DFT results

With r2SCAN+rVV10, we obtain for cubic InPtAs in F-43m a rigidity modulus of 12 GPa and a Young's modulus E of 33 GPa. Calculations on tetragonal La5Ge3N in P4/ncc with DFT (PBEsol) yield a rigidity modulus of 29 GPa and a Young's modulus E of 73 GPa. With DFT (r2SCAN), we obtain for triclinic Zr7MgO15 in P-1 a ΔE_f of -3.61 eV per atom. With HSE06+D3, we obtain for PF3 in R-3 a ΔE_f of -2.43 eV per atom. With r2SCAN+rVV10, we obtain for rhombohedral GaNaGeAs2 (01-12) in R3m a surface energy per unit area of 0.63 J/m2. Calculations on rhombohedral SnGa2Se3 in R3m with r2SCAN+rVV10 yield a ΔE_f of -0.57 eV per atom. Calculations on tetragonal Nb5SiSb2 (100) in I4/mcm with r2SCAN+rVV10 yield a work function of 4.19 eV. Calculations on tetragonal CaLi2O in P4/nmm with DFT (r2SCAN) yield a ρ(300 K) of 24.7 uOhm cm. Calculations on tetragonal SnAu3Mg6 in P4/mmm with DFT (PBEsol) yield a ΔE_f of -0.40 eV per atom. Calculations on NaSrHgBi in P42/mmc (temperature: 300, bands: hse06, carriers: holes, doping: 19) with strained cells' stresses (r2SCAN+rVV10) yield a P-wave modulus (AMSET input) of 60 GPa. With DFT (r2SCAN), we obtain for cubic PdTe2 in Pa-3 a rigidity modulus of 24 GPa and a Young's modulus E of 65 GPa. With DFT (r2SCAN), we obtain for tetragonal ZnPdMg2Ge2 (100) in P-4m2 a work function of 3.89 eV. With DFT (r2SCAN), we obtain for trigonal Sc2Ca10N7 in P-3m1 a magnetic moment of 0.00 Bohr magnetons per atom. Calculations on monoclinic Ga2MgSe2S2 in C2 with DFT (r2SCAN) yield a mass density of 3.83 g/cc, an energy above the lowest-energy combination of other phases of 25 meV atom⁻¹ and a cohesion energy of 3.63 eV per atom. With r2SCAN+rVV10, we obtain for trigonal In4As2Se9 in P31m a compression modulus of 37 GPa. Calculations on orthorhombic LaYB2O6 in Pmn2_1 with MPB, on r2SCAN with the gap of HSE06 yield a shortest anomalous-dispersion wavelength λ_min of a waveguide of 541 nm.